Computed values

1. α-cristobalite SiO2(101) surface with 4.9 single silanol groups/nm², reaction O-H* + AlMe2(OiPr) → O-AlMe2* + iPrOH (first ligand exchange), in-plane supercell area of 1.63 nm²: r2SCAN+rVV10 saddle-point distance R(H···O) of the bond formed in the reaction 1.13 Å, saddle-point distance R(Al···O) of the bond formed in the reaction 1.86 Å, saddle-point distance R(O···H) of the bond broken in the reaction 1.32 Å, saddle-point distance R(Al···O) of the bond broken in the reaction 1.89 Å, lower bound on the imaginary barrier frequency ω‡ 342 cm⁻¹